Simulation summary

- monoclinic HfO2 [P21/c], In on Hf's site next to N on O's site, charge +1, spin 1/2, on the O site with 3 Hf at a mean 2.08 Å, about C1 symmetry, nucleus: O with 3 Hf at 2.07 to 2.16 Å, 2.59 Å from the atom with the most spin: DD-PBE0 on HSE06 geometries ¹⁷O isotropic hyperfine coupling constant -6.38 MHz, ¹⁷O dipolar hyperfine coupling T (A∥ = a_iso + 2T) -5.63 MHz, ¹⁷O quadrupole coupling constant 0.78 MHz, Voronoi spin population of the atom 0.034 electrons
- α-alumina [R-3c], calcium–carbon complex (Ca_Al–C_Al), charge -1, spin 1/2, about C1 symmetry, nucleus: O with 1 C at 1.43 Å and 3 Al at 1.91 to 2.11 Å, 1.43 Å from the atom with the most spin: HSE ¹⁷O isotropic hyperfine coupling constant -36.7 MHz, ¹⁷O dipolar hyperfine coupling T (A∥ = a_iso + 2T) -10.3 MHz, ¹⁷O quadrupole coupling constant -7.53 MHz, ηQ 0.27, Voronoi spin population of the atom 0.052 electrons, l = 0 projected spin population in the atom's PAW sphere 0.004 electrons